Computed values

Calculations on cubic Nb8Mn3Fe5 [Pm-3m] with HISS (remark: doubtful: it includes the strain energy of another functional's geometry) yield an energy of mixing ΔE_mix (reference states: NbMn and NbFe, both in space group Pm-3m) of -64.34 meV/atom.
Calculations on cubic Nb8Mn5Fe3 [Pm-3m] with HSE06 (remark: doubtful: it includes the strain energy of another functional's geometry) yield an energy of mixing ΔE_mix (reference states: NbMn and NbFe, both in space group Pm-3m) of 36.28 meV/atom.
With mBEEF, we obtain for cubic Nb4MnFe3 [Im-3m] (remark: doubtful: it includes the strain energy of another functional's geometry) an energy of mixing ΔE_mix (reference states: NbMn and NbFe, both in space group Pm-3m) of 10.98 meV/atom.